First-principles data

Within DFT (LDA), RbAuSeS (Pmc2₁) is found to have a heat of formation of -0.62 eV per atom.
Sc2InGaN4 (R3m) was studied in DFT (PBEsol), where its heat of formation equals -1.00 eV per atom.
Be₂ZnCdS₄ (Pm) was studied in DFT (r2SCAN), where its heat of formation equals -1.02 eV per atom.
C₃Si₁₁ (R3m) was studied in DFT (PBEsol), where its heat of formation equals 0.28 eV per atom.
Within revTPSS, Cs₂KInBr₃Cl (Pm) (remark: doubtful: it includes the strain energy of another functional's geometry) is found to have a heat of formation of -1.59 eV per atom.
Within DFT (r2SCAN), CaSnS2 (P4/mmm) is found to have a heat of formation of -1.44 eV per atom.
InAu2Sb (R-3m) was studied in hybrid DFT (HSE06) (remark: doubtful: it includes the strain energy of another functional's geometry), where its heat of formation equals -0.05 eV per atom.
La₃YTe₄F₄ (P2/m) was studied in DFT (r2SCAN), where its heat of formation equals -2.87 eV per atom.
Within hybrid DFT (HSE06), PtAu2Zn (P4/mmm) is found to have a heat of formation of -0.31 eV per atom.
Within hybrid DFT (HSE06), Zr₂O (P3̄m1) is found to have a heat of formation of -1.84 eV per atom.
RbCsS (F4̄3m) was studied in DFT (PBEsol), where its heat of formation equals -1.05 eV per atom.
Within DFT (r2SCAN), Pd₃AgCu₂ (P3̄m1) is found to have a heat of formation of -0.08 eV per atom.
YPdIn (P6̄2m) was studied in PET-MAD-S 1.6 (machine-learned potential), where its heat of formation equals -0.92 eV per atom.
Within DFT (LDA), Rb₂NaInI₄ (P2/m) is found to have a heat of formation of -1.42 eV per atom.
Ba₂SrCa₃Mg₆ (C2/m) was studied in SevenNet-0 (machine-learned potential), where its heat of formation equals -0.05 eV per atom.
Within PET-OMat-S (machine-learned potential), MgTl₂SiS₄ (I4̄2m) is found to have a heat of formation of -0.78 eV per atom.